Q: What does r2SCAN give for CsZn₄(BO₃)(PO₄)₂ (space group P2₁/m, no. 11)?
A: The theoretical minimum direct energy gap is 4.24 eV.

Q: What does r2SCAN give for Na₃ScCr₂S₆ (space group C2/m, no. 12)?
A: The T_N is 14 K, the MFA critical temperature T_c is 85 K and the Curie–Weiss temperature is 84 K.